| Crystal | Symmetry | Case | Theory | Result |
|---|---|---|---|---|
| SrV2O4 | Cmcm | - | PBEsol | density 5.529 g/cm³; mean distance to the nearest neighbour 2.033 Å; lattice constant a 3.095 Å; lattice constant b 9.755 Å; lattice constant c 10.09 Å; mean distance from the Sr site to its 6 nearest neighbours 2.476 Å |
| rhombohedral LaCuO3 | - | (0001) plane strained biaxially by +1% | optB86b-vdW | density of states within about 0.2 eV of the Fermi level 0.279 states/eV per atom |
| Ba2Cu2BiSb | P-4m2 | - | BEEF-vdW | formation energy -0.48 eV per atom |
| KAsTe3 | Immm | - | LDA | volume 33.0 Å³ per atom |